SiF4* dissociation to SiF3* + F* on the Ru/Si termination of CsCl-type RuSi(110), Si-precovered at 14.4 nm⁻², 0.97 nm² of surface per periodic cell
functional: RPBE//rev-vdW-DF2
remark: the surface itself rearranges
reverse activation energy relative to the separately adsorbed products: 1.58 eV

ZrSiO4 (I41/amd), F on O's site next to N on O's site, charge +1, spin 1/2, about Cs symmetry, nucleus: F with 1 Si at 1.66 Å and 2 Zr at 2.34 to 2.61 Å, part of the defect, 2.61 Å from the atom with the most spin
functional: HSE
remark: in a test radical the isotropic part was over 25% off the all-electron value
¹⁹F isotropic hfc constant: -12.1 MHz
anisotropic hf coupling A_aniso of ¹⁹F (A∥ = A_iso + 2A_aniso): 2.29 MHz

H3PO4 attack on a Ge(OH)3-OSiH3 cluster representing oxidized SiGe with Ge–O bond rupture in aqueous medium, 1 M etchant, 4 more waters treated explicitly, associative channel
functional: ωB97M-V/SMD//B3LYP-D4
remark: this method missed its lab check; the change with temperature is unreliable
maximum Gibbs energy rise from the reactants or any minimum to a later transition state at 80 °C: 62.0 kJ mol⁻¹
log₁₀(k_TST/s⁻¹) per bond (80 °C, [etchant] = 1 M): 3.7
maximum Gibbs energy rise from the reactants or any minimum to a later transition state at 160 °C: 80.6 kJ mol⁻¹
log₁₀(k_TST/s⁻¹) per bond (160 °C, [etchant] = 1 M): 3.2

surface step Rh(acac)3* → Rh(acac)2* + acac* on a slab of Rh(111) carrying 3.2 preadsorbed C2H5 per nm², 1.57 nm² cell, acac: acetylacetonate
functional: r2SCAN+rVV10//rev-vdW-DF2
remark: the same calculation in rev-vdW-DF2 missed its lab check on clean surfaces' barriers; the energy of spin polarization is rev-vdW-DF2's; any barrier to entering the layer is left out; DFT didn't follow the whole path; the slab's lower magnetic state isn't used
TS energy vs. gas-phase reactant: -0.85 eV